With r²SCAN, we obtain for Ga_Zn (next to 4 S) in S3Se2Zn5 in I-4m2 (1/25 substitution) a lattice parameter along the a axis of 3.905 Å, a c of 27.53 Å, an average distance from the dopant site to its 4 nearest neighbors of 2.457 Å and a relative change in mean atomic volume of 0.984 %.

With MACE-MPA-0 (machine-learned potential), we obtain for Ta3Nb3CN5 in Pm a ΔHf of -0.86 eV per atom.

Calculations on a GaO4P(1 0 0) slab in I-4 (7.5 Å slab) with PBE yield a surface energy σ of 0.87 J/m².

With rev-vdW-DF2, we obtain for MoS2Se2Ta in P-6m2 (remark: doubtful) an electronic DOS in a window of about ±0.4 eV centered on the Fermi energy of 0.404 states/eV per atom.

Calculations on the (110) surface of FeCu3 in P4/mmm (5.4 Å film) with LDA yield a magnetization M of 0.70 μB/atom.

Calculations on Bi_As (7-fold site) in As2Zr in Pnma (1/16 substitution) with WC yield an electronic DOS in a window of about ±0.4 eV centered on the Fermi energy of 0.213 states/eV per atom.

Calculations on a 2D sheet of GeS8SiSn2 with PBEsol+D3(BJ) yield a ΔHf of -0.50 eV per atom.

Calculations on HfSi8Zr7 in C2 with PET-OMat-S (machine-learned potential) yield a GH of 85.97 GPa, a VRH Young's modulus of 213.9 GPa, a Γ-point frequency of the computational cell's topmost phonon branch of 393.7 cm^-1 and a mixing enthalpy with respect to Cmcm ZrSi and Cmcm HfSi of -0.824 meV/atom.